Task: estimate the MACE-MPA-0 (machine-learned potential) result for Ru2Si [I4/mmm, tetragonal] (cell parameters taken from Pt2Si) (remark: doubtful; without LO-TO splitting).
Answer: top optical phonon 301 cm-1

Task: estimate the DFT-PBEsol result for YSc2InN4 [P-42m, tetragonal].
Answer: calculated band gap 1.6 eV